DFT results

Calculations on a (100) slab of monoclinic Al2Ni [No. 12] (19.2 Å thick film) with r2SCAN meta-GGA yield a mean nearest-neighbour distance of 2.481 Å, a film thickness (nucleus to nucleus) of 17.60 Å and a minimum distance between any two atoms of 2.422 Å.

With HSE06 hybrid DFT, we obtain for monoclinic IrBa3O6 [No. 12] (remark: not the ground state) a computed energy band gap of 1.67 eV.

With r2SCAN+rVV10, we obtain for a Li atom occupying a Sn lattice site in 2H-SnS2 (substitution level 1/9) (remark: doubtful: the moment doesn't fit the electron count, so bands are partly filled on this k-mesh) a total spin magnetic moment of the cell of 1.592 Bohr magnetons and a largest atomic spin magnetic moment of 0.211 Bohr magnetons.

Calculations on a neutral Ni vacancy in tetragonal NiRh2Ta [No. 123] (32 atoms per supercell) with r2SCAN meta-GGA yield a DOS near EF (about ±0.4 eV) of 0.673 states/eV per atom.